MACE-MPA-0 (machine-learned potential) predicts that MnPd5P in P4/mmm has a ΔHf of -0.42 eV per atom.
DFT-r2SCAN gives ordered Hg0.5Zn0.5Se0.125S0.125Te0.75 in P1 a ΔHf of -0.38 eV per atom.
rSCAN gives rubidium hexafluoroscandate (Rb3ScF6) in Fm-3m a ΔHf of -3.51 eV per atom.
HSE06+D3(BJ) gives NbMo3Se7Te in P3m1 (remark: doubtful: it includes the strain energy of another functional's geometry) a ΔHf of -0.72 eV per atom.
PET-OMat-S (machine-learned potential) gives PdFeCo6 in Cmmm a ΔHf of 0.04 eV per atom.
DFT (LDA) predicts that AgCuF6 in R-3 (remark: doubtful: it relaxed to a cell whose proportions differ from the given one's by over 8%) has a ΔHf of -1.31 eV per atom.
MS0 predicts that CdPb2Br6 in R-3m (remark: doubtful: it includes the strain energy of another functional's geometry) has a ΔHf of -0.95 eV per atom.
DFT (LDA) gives BaZn7O8 in P3m1 (remark: doubtful: it includes the strain energy of another functional's geometry) a ΔHf of -1.82 eV per atom.